First-principles data

When hexagonal ordered InSe0.5S0.5 [P-6m2] ((0001) in-plane biaxial strain of +2%) is calculated with B3LYP, the computed Eg is 1.2 eV.
When tetragonal LiAgCrO4 [I-4] is calculated with LDA, the computed Eg is 1.5 eV.
When trigonal TiSn2O6 [P-31m] (ordered, space group P-31m, 67% unlike pairs) is calculated with vdW-DF-cx, the computed Eg is 2.3 eV.
We ran HSE06 on tetragonal BeAg2SnS4 [I-42m] and found that its computed Eg is 1.5 eV.
When tetragonal Rb3SeO4F [I4/mcm] is calculated with CAM-B3LYP, the computed Eg is 9.2 eV.
When monoclinic C7H8Cl2O4 [C2] is calculated with HSE06+D3, the computed Eg is 5.3 eV.
When Mg2Cd3S2Te3 [R3m] is calculated with GW (G0W0@r²SCAN), the computed Eg is 1.6 eV.
When tetragonal AgCuHgSnTe4 [I-4] is calculated with HSE06, the computed Eg is 0.3 eV.
When monoclinic Cu2TiTe3 [P21/m] (keeping the Cu2ZrTe3 lattice) is calculated with HSE12s, the computed Eg is 0.7 eV.
When rhombohedral ZnPbH6 [R-3m] (keeping the NiPbH6 lattice) is calculated with PBEsol, the computed Eg is 0.0 eV.
We ran HSEsol on monoclinic CaMg5Se6 [C2/m] ((100) in-plane biaxial strain of +1.6%) and found that its computed Eg is 2.8 eV.
We ran HSEsol on hexagonal WTa3Te8 [P-6m2] (pressure: 8 GPa) and found that its computed Eg is 0.0 eV.
We ran DSH on tetragonal scheelite BiVO4 [I41/a] (+0.8% biaxial strain in the (001) plane) and found that its computed Eg is 4.1 eV.
We ran r2SCAN on hexagonal TiFeSb [P63mc] (remark: doubtful) and found that its computed Eg is 0.0 eV.
When BiAs3Se6 [P21/m] is calculated with HSE06, the computed Eg is 1.0 eV.
We ran HSE06 on Lu2ScAlO6 [C2/m] and found that its computed Eg is 5.5 eV.
When tetragonal Mn2Ir2Co2GaSi [P-4m2] ((001) in-plane biaxial strain of +1.5%) is calculated with HSE06, the computed Eg is 0.0 eV.
We ran HSE12 on YFeCd5 [P4/mmm] (+1.6% biaxial strain in the (110) plane, other dimensions held) (remark: not the ground state) and found that its computed Eg is 0.0 eV.
When monoclinic C7H8N4O [P21] is calculated with HSE06+D3(BJ) (remark: doubtful: it relaxed to a cell whose proportions differ from the given one's by over 8%), the computed Eg is 4.7 eV.
When gray As (pressure: 2 GPa) is calculated with TM, the computed Eg is 0.0 eV. Experiment gives As (amorphous) at ambient pressure a band gap of 1.18 eV (300 K).
When tetragonal ordered Mg0.4Hg0.6Te [I-4m2] ((001) in-plane biaxial strain of +1.6%) is calculated with PBEsol, the computed Eg is 0.3 eV.
When triclinic Ca2CrP3 [P-1] ((001) in-plane biaxial strain of -3%) is calculated with LDA, the computed Eg is 0.0 eV.
We ran r2SCAN on rhombohedral Mg4Au3Ge [R-3m] and found that its computed Eg is 0.0 eV.
When trigonal MgSc2SnO6 [P-3m1] is calculated with GW (G0W0@HSE06), the computed Eg is 2.9 eV.
When trigonal AuAgF6 [P312] is calculated with HSE06, the computed Eg is 1.3 eV.
When MgTiF6 [P-31c] (-3% uniaxial strain along [0001]) is calculated with HSE06, the computed Eg is 7.0 eV.
We ran HSE06 on trigonal SrIrRhO6 [P312] (remark: doubtful: the run may have ended in a false, metastable or unconverged electronic or spin state) and found that its computed Eg is 0.0 eV.
When Bi2O2S [Pnnm] (at 4.5 GPa) is calculated with HLE16, the computed Eg is 1.4 eV.
When monoclinic Pb6CdSnS8 [P2/m] is calculated with HSE06, the computed Eg is 0.5 eV.
We ran HSE06 on orthorhombic ordered In0.5Al0.5P0.25As0.75 [Cmm2] (+3% (001) biaxial strain, out-of-plane dimension fixed) and found that its computed Eg is 1.3 eV.
When CoPt6Sn [P4/mmm] (-1% biaxial strain in the (001) plane) is calculated with r2SCAN, the computed Eg is 0.0 eV.
When monoclinic SnF4 [C2/c] is calculated with rVV10, the computed Eg is 2.7 eV.